Calculated properties

BaSr2Nb3O9 (P-3m1, #164); r2SCAN meta-GGA; ΔE_f -3.15 eV atom⁻¹
Nb3V3Sn2 (R32, #155), +1.6% biaxial strain parallel to (0001); MACE-MPA-0 (machine-learned potential); E_strained − E_unstrained 5.812 meV atom⁻¹; mean biaxial stress (tension positive) 3.203 GPa
Cu3AsSe3S (R3m, #160); PET-OMat-S (machine-learned potential); ΔE_f -0.03 eV atom⁻¹
Pb2Si2Ge3C (Fmm2, #42), at the lattice parameters of Sn2Si2Ge3C; rev-vdW-DF2; calculated band gap 0.00 eV
Sc4In3N7 (R3m, #160); DFT-LDA (remark: doubtful: it includes the strain energy of another functional's geometry); energy measured from that of the R-3m ordering with an unlike-pair fraction of 29% -0.582 meV atom⁻¹
SnSiGeO6 (P1, #1); DFT (PBEsol); lattice parameter a 4.894 Å; unit-cell edge length b 5.179 Å; cell parameter along the c axis 5.771 Å; crystal density 4.041 g/cm3; average nearest-neighbor distance 1.706 Å; shortest Sn nearest-neighbour distance 1.943 Å
fluorite TiO2 (Fm-3m); SevenNet-0 (machine-learned potential); ΔE_f -2.88 eV atom⁻¹ [experiment: TiO2 (rutile, P42/mnm): formation enthalpy = -939.73 kJ/mol (298.15 K)]
FeCo3S8 (R-3, #148), +1% biaxial strain parallel to (0001); DFT (PBE); out-of-plane strain normal to (0001) -0.674 %
MoReS3Se (P3m1, #156), -2% biaxial strain parallel to (0001); optB88-vdW; density of electronic states g(E) within roughly 0.2 eV on either side of the Fermi level 0.305 states/eV per atom
SnSi6C7 (I-4m2, #119), +1% biaxial strain parallel to (001); PET-OMat-S (machine-learned potential); E_strained − E_unstrained 2.607 meV atom⁻¹; mean biaxial stress (tension positive) 3.676 GPa
LiAgCo2O4 (P63/mmc); PBE+U; total magnetic moment per atom 0.00 μB per atom
Ru2NiCu (R-3m); PET-OMat-S (machine-learned potential); cell volume per atom 12.8 Å³ per atom